First-principles data

According to rev-vdW-DF2, H adatom on Ru(10-15) with 2.4 Me-amd per nm² preadsorbed (1.69 nm² cell, Me-amd: N,N'-dimethylacetamidinate) (remark: this method missed its lab check on clean surfaces) has a formation energy referenced to gas-phase H2 of -0.59 eV.
According to r2SCAN+rVV10//rev-vdW-DF2, AlH3F adsorbate on D0₂₃-type ZrAl3(110), Al termination (remark: the same calculation in rev-vdW-DF2 missed its lab check) has a formation energy w.r.t. Al(s) + HF(g) + H2(g) of -2.65 eV.
According to optB88-vdW//rev-vdW-DF2, CHCHCCHCHCC adsorbed on the Al-terminated NiAl(100) surface (remark: the same calculation in rev-vdW-DF2 missed its lab check) has an E_form using CH4 gas and H2 gas as references of 6.89 eV.
According to rev-vdW-DF2, cyclo[C(CH)CHCHCHCH] adsorbed on Ir(100) (remark: this method missed its lab check) has an E_form using CH4 gas and H2 gas as references of 4.24 eV.
At the hybrid DFT (HSE06) level, interstitial O near the interface of SiO2 on 4H-SiC(11-20) (0.6 Å into the amorphous SiO2 from interface 1, bonded to 2 Si at charge +2, bonded to 2 Si at charge -2, Fermi level at the VBM of 4H-SiC, against O2 molecules) (remark: one site in one model; the defect moves or rebonds away from this site; not checked against measurements) shows a formation energy of the +2 charge state of -3.56 eV, a formation energy of the +1 charge state of -2.34 eV and a formation energy of the 0 charge state of -1.51 eV.
According to DD-PBE0, an O vacancy in amorphous In-Al-Zn oxide (In:Al:Zn = 3:1:2) (mean over sites, Fermi level at the conduction band minimum, against ½O2) (remark: a learned potential made the glass; not checked against measurements) has an energy required to form the defect in charge state +2 of 3.82 eV.
At the r2SCAN+rVV10//rev-vdW-DF2 level, cyclo[CCCH2CCHCHCHCH]/θ-CuAl2(101), Al/Cu termination (remark: the same calculation in rev-vdW-DF2 missed its lab check) shows an E_form using CH4 gas and H2 gas as references of 11.51 eV.
At the optB88-vdW//rev-vdW-DF2 level, SiH3SiH2 adsorbed on Ni/Si-terminated NiSi(111) precovered with 2.6 PF3 per nm² (1.16 nm² cell) (remark: the same calculation in rev-vdW-DF2 missed its lab check on clean surfaces) shows an E_form using SiH4 gas and H2 gas as references of -0.83 eV and an adsorption energy relative to that on the clean surface (positive = destabilized) of 0.18 eV.
According to DFT (r2SCAN), H_i near the interfaces of Hf0.5Zr0.5O2 with a SiO2 interlayer on Si(001) (0.7 Å into the amorphous SiO2 from interface 2, the first interface of SiO2 with Hf0.5Zr0.5O2, bonded to 1 O at charge +1, bonded to 1 Hf at charge -1, Fermi level at the VBM of Si, against H2 molecules) (remark: one site in one model; not checked against measurements) has a formation energy of the +1 charge state of -0.12 eV.
According to HISS, extra O atom at an interstitial site near the amorphous HfO2/amorphous InGaZn4O7 interface (0.1 Å into the amorphous HfO2 from interface 2, bonded to 1 O in charge +2 and to 2 Hf + 1 In in charge -2, E_F at the VBM of amorphous InGaZn4O7, vs. O2 molecules) (remark: one site in one model; the defect moves or rebonds away from this site; its depth differs with its charge; not checked against measurements) has a formation energy of the -1 charge state of 3.87 eV.
According to DD-PBE0, interstitial F in amorphous Ga-Zn oxide (Ga:Zn = 1:2) (mean over sites, Fermi level at the conduction band minimum, against ½F2) (remark: a learned potential made the glass; not checked against measurements) has an energy required to form the defect in charge state -1 of -4.17 eV.
At the r2SCAN+rVV10//rev-vdW-DF2 level, atomic H adsorbed on Ni-terminated δ-Ni2Si(100) (axes b < a < c) precovered with 5.7 SiCl per nm² (supercell area of 1.05 nm²) (remark: the same calculation in rev-vdW-DF2 missed its lab check on clean surfaces) shows a formation energy referenced to gas-phase H2 of -0.32 eV and an adsorption energy relative to that on the clean surface (positive = destabilized) of 0.02 eV.
At the RPBE//rev-vdW-DF2 level, SiH2I adsorbed on the Si-terminated NiSi2(111) surface pre-covered by 8.7 Cl nm⁻² (supercell area of 1.15 nm²) (remark: the same calculation in rev-vdW-DF2 missed its lab check on clean surfaces; the surface itself rearranges; an adsorbed state may be short-lived) shows a formation energy taking SiH4(g), HI(g) and H2(g) as reference states of 1.01 eV and an adsorption energy relative to that on the clean surface (positive = destabilized) of 1.94 eV.
At the DFT (r2SCAN) level, a substitutional fluorine impurity (F_O) in an amorphous oxide of Ga and Zn in the atomic ratio 2:1 (site-averaged, E_F at the CBM, relative to ½F2 and ½O2) (remark: a learned potential made the glass; not checked against measurements) shows an energy required to form the defect in charge state +1 of -0.35 eV and an energy required to form the defect in charge state -1 of 0.63 eV.
At the RPBE//rev-vdW-DF2 level, AlH(CH3) on γ-TiAl(110), Al-terminated, precovered with Br (7.3 nm⁻²) (supercell area of 1.37 nm²) (remark: the same calculation in rev-vdW-DF2 missed its lab check on clean surfaces; the surface itself rearranges; the layer rearranges into a lower form than its reference; an adsorbed state may be short-lived; the layer has a lower arrangement that the search missed; may include a further rebuilding of the surface) shows a formation energy relative to Al(s) and CH4(g) of 0.57 eV and an adsorption energy relative to that on the clean surface (positive = destabilized) of 0.55 eV.
At the HISS level, extra H atom at an interstitial site near the amorphous Y2O3/amorphous SiO2 interface (site in a-Y2O3 at 3.7 Å from interface no. 1, bound to 1 O in the +1 state and to 3 Y in the -1 state, Fermi energy at the a-Y2O3 valence band edge, vs. H2 molecules) (remark: one site in one model; includes a wider rearrangement of the stack; the H stays a proton, with its electrons on the stack's own atoms; not checked against measurements) shows a formation energy of the 0 charge state of 1.77 eV.
At the optB88-vdW//rev-vdW-DF2 level, SiH2CH3 adsorbed on Si-terminated IrSi(011) (axes b < a < c) precovered with 4.4 PF3 per nm² (supercell area of 1.57 nm²) (remark: the same calculation in rev-vdW-DF2 missed its lab check on clean surfaces) shows a formation energy taking CH4(g), SiH4(g) and H2(g) as reference states of -0.26 eV and an adsorption energy relative to that on the clean surface (positive = destabilized) of 0.93 eV.
At the RPBE//rev-vdW-DF2 level, SiHI2 adsorbed on Si-terminated MnP-type RhSi(011) (axes b < a < c) precovered with 10.1 F per nm² (supercell area of 1.58 nm²) (remark: the same calculation in rev-vdW-DF2 missed its lab check on clean surfaces; the surface itself rearranges; the layer rearranges into a lower form than its reference; the layer has a lower arrangement that the search missed; may include a further rebuilding of the surface) shows a formation energy taking HI(g), SiH4(g) and H2(g) as reference states of -1.69 eV.
According to DFT (r2SCAN), F at an interstitial site in amorphous In-Ga-Zn oxide (In:Ga:Zn = 3:2:1 at. ratio) (site where it relaxes to a fluoride ion in charge state -1, F coordinated to two In atoms at 2.16 and 2.26 Å, E_F at the CBM, relative to ½F2) (remark: a learned potential made the glass; not checked against measurements; one site in one model) has an energy required to form the defect in charge state -1 of -3.17 eV.
According to optB88-vdW//rev-vdW-DF2, SiF2I on (110)-oriented tetragonal MoSi2 with a mixed Mo/Si terminating layer (remark: the same calculation in rev-vdW-DF2 missed its lab check) has a formation energy with HF(g), SiH4(g), HI(g) and H2(g) as reference species of -5.24 eV.
At the optB88-vdW//rev-vdW-DF2 level, the cyclo[CCHCH(O)CHCH] surface species on rhodium (100) (remark: the same calculation in rev-vdW-DF2 missed its lab check) shows a formation energy taking H2O(g), CH4(g) and H2(g) as reference states of 5.22 eV.
According to HISS, H interstitial near the Si2N2O–Si(001) interface (1.3 Å inside the Si at interface 2, bonds to 2 Si in the +1 charge state and to 1 Si in the -1 charge state, Fermi level at Si VBM, against molecular H2) (remark: one site in one model; not checked against measurements) has a formation energy of the +1 charge state of -0.06 eV, a formation energy of the 0 charge state of 0.95 eV and a formation energy of the -1 charge state of 2.33 eV.
According to HISS, N substituting for O near the a-Al2O3/a-InGa3Zn2O8 interface (5.2 Å into the amorphous Al2O3 from interface 1, at a site bonded to 4 Al, Fermi level at the VBM of amorphous InGa3Zn2O8, against N2 molecules and O2 molecules) (remark: one site in one model; includes a wider rearrangement of the stack; not converged with the cell's size; not checked against measurements) has a formation energy of the +5 charge state of -5.81 eV and a formation energy of the +4 charge state of -3.18 eV.